Calculated properties

AM05 gives Mn₂FeCoNi₈ [Fmmm, #69] (remark: not the ground state) a N(E) within ~0.4 eV of EF of 1.419 states/eV per atom, a spin polarization ratio near the Fermi energy of -14.71 % and a max. atomic spin moment ms of 2.987 μ_B.
HSE06 gives W₆AlGa₂C₃ [Cm, #8] a N(E) within ~0.4 eV of EF of 0.483 states/eV per atom and a frequency of the highest optical mode at Γ in the computed cell of 735.9 cm^-1.
optB88-vdW gives Ti₄Ta₄SiGe₃ [Amm2, #38] (-1.2% biaxial strain in the (100) plane) a N(E) within ~0.4 eV of EF of 0.611 states/eV per atom.
PBEsol gives SrMgAuSiGe [C222₁, #20] a N(E) within ~0.4 eV of EF of 0.237 states/eV per atom, a VRH shear modulus G of 42.91 GPa, a polycrystalline Young's modulus (Hill) of 106.7 GPa, a frequency of the highest optical mode at Γ in the computed cell of 355.2 cm^-1, an alloy formation enthalpy from the I4̄m2 parent compounds SrMgAuSi₂ and SrMgAuGe₂ of -0.973 meV per atom and a Poisson's ratio from the Hill-averaged bulk and shear moduli of 0.243.
PBEsol gives In2Ga3P3Te3 [Pmm2] a N(E) within ~0.4 eV of EF of 0.112 states/eV per atom, a VRH shear modulus G of 26.23 GPa, a polycrystalline Young's modulus (Hill) of 66.86 GPa, a Poisson's ratio from the Hill-averaged bulk and shear moduli of 0.274, a polycrystalline longitudinal sound velocity of 4.001 km/s and a shear sound speed (polycrystalline) of 2.231 km/s.
r2SCAN predicts that YSc₂Pt₆Pd₃ [C2/m, #12] has a N(E) within ~0.4 eV of EF of 0.660 states/eV per atom, a frequency of the highest optical mode at Γ in the computed cell of 225.4 cm^-1 and an alloy formation enthalpy from the P4/mmm parent compounds YPt₂Pd and ScPt₂Pd of 10.15 meV per atom.
AM05 gives SiGe3C4 [Pm] a N(E) within ~0.4 eV of EF of 0.276 states/eV per atom.
r2SCAN gives ZrWSn₂Se₆S₂ [C2/m, #12] a N(E) within ~0.4 eV of EF of 0.406 states/eV per atom and a frequency of the highest optical mode at Γ in the computed cell of 315.8 cm^-1.